Simulation summary

When Ti5S2Se4Te4 (P3m1) is calculated with rev-vdW-DF2, the formation enthalpy is -1.0 eV/atom. We ran vdW-DF-cx on Rb2MgMnF6 (Fm-3m) (spins ferromagnetic) (remark: doubtful: it includes the strain energy of another functional's geometry) and found that its formation enthalpy is -3.1 eV/atom. We ran MACE-MPA-0 (machine-learned potential) on Sr4CuAuAs2 (P4/mmm, #123) and found that its elastic stiffness constant C44 is 14.46 GPa, its νH is 0.267, its aggregate compressional wave velocity VP is 3.222 km/s, its vt (polycrystal) is 1.816 km/s and its ΘD (elastic) is 198.4 K. We ran PET-OMat-S (machine-learned potential) on WCrPd6 (Pmm2, #25) and found that its formation enthalpy is -0.1 eV/atom. When Ba2Na2Te2Se (C2/m, #12) is calculated with PET-OMat-S (machine-learned potential), the bulk modulus is 22 GPa. We ran PBEsol+DMFT on MgCr5Te8 (F-43m, #216) and found that its calculated VBM–CBM gap is 0.0 eV. When SeOCl2 (P21/m, #11) (at a pressure of 1 GPa) is calculated with HSE06+D3(BJ), the calculated VBM–CBM gap is 3.8 eV. When HfMnIrGe (F-43m, #216) is calculated with MS2, the mh* (harmonic average over directions) is 0.317 m₀.